Simulation summary

With r2SCAN-D4//ωB97X-D3(BJ), we obtain for the gas-phase dissociation Nb(vinyl)Cl4 → NbCl4 + C2H3 (remark: not checked against measurements) a bond dissociation energy at 0 K of 2.00 eV.

With PBE0-D3(BJ)//ωB97X-D3(BJ), we obtain for SnH₃(NCO)(g) dissociating to SnH₃(g) and NCO(g) (remark: not checked against measurements) a bond dissociation energy at 0 K of 3.83 eV.

Calculations on the reaction GaH(OH₂)(g) → Ga(OH₂)(g) + H(g) with B2GP-PLYP-D3(BJ)//ωB97X-D3(BJ) (remark: not checked against measurements) yield a bond dissociation energy at 0 K of 2.78 eV.

Calculations on the reaction SnFI(g) → SnI(g) + F(g) with B2GP-PLYP-D3(BJ)//ωB97X-D3(BJ) (remark: not checked against measurements) yield a bond dissociation energy at 0 K of 4.93 eV.

With r2SCAN-D4//ωB97X-D3(BJ), we obtain for the gas-phase dissociation Rh(allyl)(CO)3 → Rh(allyl)(CO)2 + CO (remark: not checked against measurements) a bond dissociation energy at 0 K of 0.63 eV.

Calculations on Fe(CO)₃(g) dissociating to Fe(CO)₂(g) and CO(g) with r2SCAN-D4//ωB97X-D3(BJ) (remark: not checked against measurements) yield a bond dissociation energy at 0 K of 2.18 eV.

Calculations on the gas-phase dissociation CF2=CFCH=CH2 → CH2CHCCF2 + F (parent molecule: 1,1,2-trifluoro-1,3-butadiene) with CCSD(T)//ωB97X-D3(BJ) (remark: not checked against measurements) yield a bond dissociation energy at 0 K of 4.86 eV.

With B2GP-PLYP-D3(BJ)//ωB97X-D3(BJ), we obtain for the gas-phase dissociation W(CO)4(SMe2) → W(CO)3(SMe2) + CO (remark: not checked against measurements) a bond dissociation energy at 0 K of 2.06 eV.